| Formula | Symmetry | Functional | Atomic volume [Å^3/atom] |
|---|---|---|---|
| Ge$_{3}$N$_{2}$P$_{2}$ | Pm, no. 6 | MACE-MPA-0 (machine-learned potential) | 16.5 |